Calculated properties

We ran G0W0@ωB97X-D3(BJ)//ωB97X-D3(BJ) on gaseous BMe2(NH2) (name: aminodimethylborane) (remark: not checked against measurements) and found that its binding energy of the occupied level numbered 9 from the HOMO, degenerate sets counted once is 22.0 eV, its binding energy of the occupied level numbered 10 from the HOMO, degenerate sets counted once is 22.7 eV and its binding energy of the occupied level numbered 11 from the HOMO, degenerate sets counted once is 27.3 eV.
We ran G0W0@ωB97X-D3(BJ)//ωB97X-D3(BJ) on gaseous ClO2F (name: fluorodioxochlorine) (remark: not checked against measurements) and found that its binding energy of the occupied level numbered 9 from the HOMO, degenerate sets counted once is 20.5 eV, its binding energy of the occupied level numbered 10 from the HOMO, degenerate sets counted once is 24.5 eV, its binding energy of the occupied level numbered 11 from the HOMO, degenerate sets counted once is 34.1 eV, its binding energy of the occupied level numbered 12 from the HOMO, degenerate sets counted once is 36.7 eV and its binding energy of the occupied level numbered 13 from the HOMO, degenerate sets counted once is 39.5 eV.